Calculated properties

- bare Si0.5Ge0.5(100), with buckled dimers (p(2×2)), surface Ge atom (bonded to 2 Si and Ge, and to S of the adsorbate; 0.5 Å below the adsorbate-free surface's top heavy atom) beside reacted SF6 (split into F3S (on Ge), F (on Ge) and 2 × F (on Si)), coverage 0.82 per nm²: HSE06 ΔSCF on r²SCAN+rVV10 geometries (remark: its lab check passed, but had no case like this; one random arrangement of the alloy; a 3p hole stands in for the 3d one; other products may be lower) Ge 3d5/2 binding energy (referenced to the vacuum level of the adsorbate-free surface, calibrated to one measured line) 34.53 eV, germanium 3d5/2 core-electron binding energy shift (ΔCEBE) from the same level in the substrate 0.59 eV